First-principles data

## AuCs$_2$As (Cmcm, No. 63), +1.5% biaxial strain in the (001) plane
DFT (PBEsol) results
calculated band-gap energy: 0.77 eV

## PtRhRu$_2$ (P2/m, No. 10)
r²SCAN+rVV10 results
calculated band-gap energy: 0.00 eV

## SiO2 (C2), -0.8% biaxial strain in the (010) plane
HISS results
calculated band-gap energy: 8.49 eV
measured: unstrained SiO2 (phase not stated): band gap 9.0 eV (300 K)

## SnPbSTe (P2$_1$/m, No. 11)
evGW@r²SCAN results
calculated band-gap energy: 0.81 eV